Mo (space group Im-3m, cubic), Ru_Mo-O_i pair, separated by 4.84 Å, 1 host atom adjacent to both, 6 Mo around O, 108-site supercell
functional: PBEsol on rescaled r2SCAN geometries
remark: not checked against measurements; the interaction reaches far, so further shells and periodic images may matter
binding energy of the complex (positive if association is favoured): 0.237 eV